DFT results

formula	symmetry	case	theory	remark	result
Cu3Ni2	Immm	+1% (100) biaxial strain	AM05	doubtful	spin polarization near the Fermi level -21.37 %
Rh2Ni3	I4/mmm	-	GGA-PBEsol	-	spin polarization near the Fermi level -12.03 %; max. atomic spin moment m_s 0.349 Bohr magnetons; E_MCA (positive: easy axis, negative: easy plane) 0.040 meV atom⁻¹; MCA energy density (+ easy axis, − easy plane) 0.543 MJ/m³; m_L (most magnetic element) 0.024 Bohr magnetons